| Formula | System | Functional | Remark | Result |
|---|---|---|---|---|
| decomposition step of surface-bound cyclic C(CCHO)CCHCHCH to cyclic C(CCH)CCHCHCH plus adsorbed O on Rh(211) | - | rev-vdW-DF2 | not checked against measurements | ΔrE for separately adsorbed species -0.21 eV |
| fluorinated bixbyite Y2O3(111) with 9.3 F/nm² | etch step *YF3 + HCl(g) → *YF3-Cl + H (on 1 O) (HCl splitting its H-Cl bond), simulation cell with a 1.94 nm² cross-section parallel to the surface | HSE06-D3(BJ)//r2SCAN+rVV10 | not checked against measurements; the surface has many forms, and lower ones may exist | ΔE_rxn (separated reactants → product) -1.61 eV |